DFT results

1. AuSTl (space group Pbca), temperature: 300, mass of: S, mass: 79.0: Boltzmann equation in PET-MAD, on a structure that the potential relaxed and DFT didn't, with S's mass set to 79 phonon ⟨Γ/ω⟩ at room temperature (MLIP, BTE, modified mass for one element) 9.00 %
2. KNaMg2H2F4 (space group Cmmm): r2SCAN+rVV10 magnetic moment per atom 0.0 μB/atom